Ti4Nb4Mo4CoCu3 (P-43m) / HISS / net magnetic moment 0.1 μB/atom
CoIr2Ru, (100) surface slab, ~8 Å thick ({110} of the parent tetragonal lattice), outermost Ru replaced by Pt / hybrid DFT (HSE06) / net magnetic moment 0.8 μB/atom
FeRhPd (P4/nmm), (100) surface, 6.7 Å film / hybrid DFT (HSE06) / net magnetic moment 1.6 μB/atom
Al2FeMn (#119), (100)-oriented surface, 5.4 Å thick film / TASK / net magnetic moment 1.6 μB/atom
NiFe4Mn2 (#166), (0001)-oriented surface, 13.9 Å thick film / DFT (r2SCAN) / net magnetic moment 2.5 μB/atom
GaCo6Fe5 (#71), (001)-oriented surface, 17.9 Å thick film / DFT (PBEsol) / net magnetic moment 1.9 μB/atom
Ni2Ge3O8 (C2/m), (110) surface, 9.8 Å film / r²SCAN+rVV10 / net magnetic moment 0.3 μB/atom
MnCoGe (P63/mmc) / DFT (PBEsol) / net magnetic moment 0.9 μB/atom; vs experiment: saturation moment per atom 0.92 μB (Ni2In type)
RhNi4 (I4/mmm), (110) surface, 7.2 Å film / DFT (r2SCAN) / net magnetic moment 0.8 μB/atom
VHfS2Se2 (#8), atomically thin sheet, layer count 1 / DFT-LDA / net magnetic moment 0.2 μB/atom
CuTa2O6 (Imm2), (100) surface, 8.5 Å film / DFT (r2SCAN) / net magnetic moment 0.1 μB/atom
LiFePb2O6 (R3) / SCAN (remark: doubtful: the run may have ended in a false, metastable or unconverged electronic or spin state) / net magnetic moment 0.1 μB/atom
MoRu2Co (P-6m2), (11-20) surface, 8.1 Å film / hybrid DFT (HSE06) / net magnetic moment 0.7 μB/atom
Fe4MoTa (#164), (10-10)-oriented surface, 4.0 Å thick film / DFT (r2SCAN) / net magnetic moment 1.5 μB/atom
VNb2TaN4 (#156), (11-20)-oriented surface, 7.2 Å thick film / optPBE-vdW / net magnetic moment 0.0 μB/atom
CrLiRb2I6 (#164), (10-10)-oriented surface, 6.8 Å thick film / hybrid DFT (HSE06) / net magnetic moment 0.3 μB/atom
CrCaO3 (#62), (001)-oriented surface, 7.8 Å thick film / DFT (r2SCAN) (remark: not the ground state) / net magnetic moment 0.4 μB/atom
CsCl-type CdDy / DFT (r2SCAN) / net magnetic moment 2.4 μB/atom
TaNb6Co6 (R-3m), (10-11) surface, 4.2 Å film / DFT (PBEsol) / net magnetic moment 0.2 μB/atom
AlV3O6 (Cm) / DFT (r2SCAN) / net magnetic moment 0.6 μB/atom
Nb2V2CN3 (P3m1), (11-20) surface, 7.2 Å film / DFT (PBEsol) / net magnetic moment 0.2 μB/atom
NiCuCo3 (#8) / r²SCAN+rVV10 / net magnetic moment 1.2 μB/atom
MnAl2Ge (Cmcm), (001) surface, 3.9 Å film / hybrid DFT (HSE06) / net magnetic moment 0.4 μB/atom
AmOCl (americium oxychloride) (#129), (101)-oriented surface, 13.6 Å thick film / DFT (r2SCAN) / net magnetic moment 2.0 μB/atom
PtMnBaO6 (#149), (11-20)-oriented surface, 10.2 Å thick film / DFT (r2SCAN) / net magnetic moment 0.1 μB/atom
BaNiO2, (100) film, about 14 Å thick, with Se for the outermost O / HISS / net magnetic moment 0.0 μB/atom
Sr2InReO6 (P21/c) / DFT (r2SCAN) / net magnetic moment 0.2 μB/atom
Ru2TaZrBa4O12 (#166) / hybrid DFT (HSE06) / net magnetic moment 0.1 μB/atom
Ce2O2S (#164), (11-20)-oriented surface, 5.9 Å thick film / DFT (PBEsol) / net magnetic moment 0.3 μB/atom
LaFeGe3 (I4mm), (100) surface, 8.6 Å film / DFT (r2SCAN) / net magnetic moment 0.3 μB/atom
TiRbSe2, (001) surface slab, ca. 8 Å thick, in the ordered crystal's own setting, outermost Se sites occupied by S / HISS / net magnetic moment 0.2 μB/atom
PtCo2Fe, (100) surface slab, approx. thickness 7 Å, Mn instead of the outermost Fe / DFT (r2SCAN) / net magnetic moment 1.9 μB/atom